1. PuMnKBr6 [P-31c]: r²SCAN+U Bader volume averaged over K sites 23.2 Å³, Bader volume averaged over Mn sites 12.5 Å³, Bader volume averaged over Pu sites 21.6 Å³, Bader volume averaged over Br sites 42.4 Å³
2. SnCaS3 [P21/c]: r²SCAN+rVV10 Bader volume averaged over Ca sites 13.8 Å³, Bader volume averaged over Sn sites 18.3 Å³, Bader volume averaged over S sites 32.5 Å³